First-principles data

With DFT-r2SCAN, we obtain for Ba8LaRh7F40(1-21) surface [P-1, #2] (remark: perhaps lowered by a distortion) a surface energy of 0.49 J/m².
Calculations on Y8MnSc18N27(111) surface [C2/m, #12] with DFT-r2SCAN yield a surface energy of 1.81 J/m².
Calculations on Ga4Al2O9(0001) surface [P-3c1, #165] with DFT-r2SCAN yield a surface energy of 1.20 J/m².
With DFT-r2SCAN, we obtain for Cu5Au6(123) surface [Immm, #71] a surface energy of 1.06 J/m².
Calculations on LaCuO3(12-32) surface [R-3c, #167] with r2SCAN+rVV10 yield a surface energy of 1.68 J/m².
With DFT-r2SCAN, we obtain for ordered CaZr0.125Ti0.875O3(114) surface [I4/m, #87] a surface energy of 1.25 J/m².
Calculations on calcite-type iron(III) borate(10-14) surface [R-3c, #167] with r2SCAN+U+rVV10 yield a surface energy of 1.07 J/m².
Calculations on BiMg4Al3Cr4S16(10-1) surface [P2/m, #10] with DFT-r2SCAN yield a surface energy of 0.84 J/m².
Calculations on BaMg9Ag2(110) surface [I41/amd, #141] with DFT-r2SCAN yield a surface energy of 0.82 J/m².
With r2SCAN+rVV10, we obtain for K4BaI6(01-12) surface [R-3c, #167] a surface energy of 0.19 J/m².
Calculations on BaCaGaF7(111) surface [P2/c, #13] with DFT-r2SCAN yield a surface energy of 0.45 J/m².
Calculations on Rb2Zn3F8(021) surface [C2/m, #12] with r2SCAN+rVV10 (remark: perhaps lowered by a distortion) yield a surface energy of 0.42 J/m².